Computed values

1. a-Al2O3 (7.2 OH/nm²), Mo(CO)6 adsorbed on a full inhibitor layer of hexafluoroacetylacetone (enol) (bound by Hhfac + OH* → C5HO2F6* + H2O; 2.7 per nm²), less one molecule per cell,, 1.11 nm² cell: r2SCAN+rVV10 (remark: one patch of a glass that a learned potential made; the slab has a lower form) minimum O(molecule)–Al(surface) distance 2.49 angstrom, Δz of the precursor's Mo from the undisturbed layer's top heavy atom, positive above it -0.4 angstrom, sum of the Bader net atomic charges over the adsorbed molecule 0.01 e